[r²SCAN] TbRhO3 (space group Pnma), (100) surface, ending in 2 O over Tb: surface energy per unit area = 1.86 J/m²
[r²SCAN+rVV10] TlCrTe2 (space group P-3m1), (10-11) surface, ending in half a plane of Tl over Te: surface energy per unit area = 0.55 J/m²
[r²SCAN] orthorhombic TiCoP (space group Pnma), (100) slab, top layer Ti, then Co: surface energy per unit area = 2.92 J/m²
[r²SCAN] monoclinic IrTe₂ (space group C2/m), (010) slab, top layer IrTe₂, then IrTe₂: surface energy per unit area = 0.98 J/m²
[r²SCAN] tetragonal HfRh₄Zn₂Ga (space group P4/mmm), (101) slab, top layer a half layer of Zn, then Rh: surface energy per unit area = 2.30 J/m²
[r²SCAN+U] rhombohedral Ba₂La₂CoTe₂O₁₂ (space group R3̄), (0001) slab, top layer Ba, then 3 O: surface energy per unit area = 0.52 J/m²
[r²SCAN] Fe8N (space group I4/mmm), (001) surface, ending in half a plane of Fe over Fe: surface energy per unit area = 2.43 J/m²
[r²SCAN] L21 Cu₂HfAl, (110) slab, top layer Cu₂HfAl, then Cu₂HfAl: surface energy per unit area = 1.94 J/m²
[r²SCAN] orthorhombic Fe₃N (space group C222₁), (010) slab, top layer N, then 2 Fe: surface energy per unit area = 1.77 J/m²
[r²SCAN+rVV10] monoclinic YAgSn₂Se₄ (space group P2/m), (100) slab, top layer a half layer of YSn, then 2 Se: surface energy per unit area = 0.47 J/m²
[r²SCAN] orthorhombic Ba₂Cu₃O₅ (space group Immm), (101) slab, top layer Ba, then O: surface energy per unit area = 0.86 J/m²
[r²SCAN+rVV10] NaCl-type TmSb, (111) slab, top layer a half layer of Sb, then Tm: surface energy per unit area = 1.72 J/m²
[r²SCAN] monoclinic La₂W₂Si₂C (space group C2/m), (201̄) slab, top layer a half layer of C, then La: surface energy per unit area = 1.72 J/m²
[r²SCAN+rVV10] PbSe2 (space group I4/mcm), (112) surface, ending in half a plane of Pb2Se2 over Se: surface energy per unit area = 0.47 J/m²
[r²SCAN] MgF2 (space group Pbcn), (110) surface, ending in F over Mg: surface energy per unit area = 0.82 J/m²
[r²SCAN] monoclinic Mg₅CdO₆ (space group C2/m), (111) slab, top layer Mg₂O, then O: surface energy per unit area = 1.56 J/m²
[r²SCAN] Ti5B6 (space group Cmmm), (021) surface, ending in half a plane of Ti over Ti, Ti and B: surface energy per unit area = 3.82 J/m²
[r²SCAN+U] LuV2O6 (space group P-1), (001) surface, ending in O over O and V: surface energy per unit area = 0.84 J/m²
[r²SCAN] tetragonal CaCo₂Ge₂ (space group I4/mmm), (101) slab, top layer a half layer of Ca, then Co: surface energy per unit area = 1.55 J/m²
[r²SCAN] tetragonal Np₂Se₅ (space group P4₂/nmc), (101) slab, top layer a half layer of Se, then NpSe: surface energy per unit area = 0.55 J/m²
[r²SCAN] beta-Sn₂P₂O₇ (space group P1̄), (001) slab, top layer Sn, then O: surface energy per unit area = 0.27 J/m²
[r²SCAN+rVV10] monoclinic CrSnSe₃ (space group P2₁/m), (001) slab, top layer Se, then Se and Sn: surface energy per unit area = 0.16 J/m²
[r²SCAN] beta-SrSi₂ (space group I4₁/amd), (001) slab, top layer Si, then Sr: surface energy per unit area = 1.11 J/m²
[r²SCAN] Ti2Mo2C3 (space group C2/m), (100) surface, ending in half a plane of C over TiMo: surface energy per unit area = 3.12 J/m²
[r²SCAN] Zr5Ga (space group Cmmm), (110) surface, ending in half a plane of Zr over Zr and Zr: surface energy per unit area = 1.85 J/m²
[r²SCAN] BaPdSi (space group P213), (110) surface, ending in Ba over BaPdSi: surface energy per unit area = 0.88 J/m²
[r²SCAN] B3 BeTe, (100) slab, top layer a half layer of Be, then Te: surface energy per unit area = 0.76 J/m²
[r²SCAN] stannite-type Cu₂CdSnS₄, (001) slab, top layer a half layer of Cu, then 2 S: surface energy per unit area = 0.33 J/m²
[r²SCAN+rVV10] Ba3V2Se8 (space group R-3m), (0001) surface, ending in Ba over 3 Se: surface energy per unit area = 0.39 J/m²
[r²SCAN] monoclinic 6H-perovskite Ba₃CaIr₂O₉, (001) slab, top layer a half layer of BaO₃, then Ir, BaO₃, Ca, BaO₃, Ir, BaO₃ and Ir: surface energy per unit area = 1.10 J/m²
[r²SCAN] La3C3Cl2 (space group P21/c), (010) surface, ending in C over Cl: surface energy per unit area = 0.89 J/m²
[r²SCAN] luzonite-type In₀.₂₅Ga₀.₇₅P, (100) slab, top layer a half layer of Ga, then 2 P: surface energy per unit area = 1.09 J/m²